compound  case  theory  remark  log10 of the rate constant of crossing the barrier in s⁻¹ (400 °C)  log10 of the rate constant of crossing the barrier in s⁻¹ (600 °C)  log10 of the rate constant of crossing the barrier in s⁻¹ (800 °C)  log10 of the rate constant of crossing the barrier in s⁻¹ (1000 °C)
otherwise clean silicon (001)-(2×1) surface  reaction SiHCl* → SiH* + Cl* (decomposition of an adsorbed fragment; the group's Cl moves to a surface Si atom that is two bonds from its site) bridging the two atoms of one dimer (Si and Si), 2.36 nm² surface cell  transition-state theory on r²SCAN+rVV10  this method missed its lab check on barriers  6.8  8.1  8.9  9.4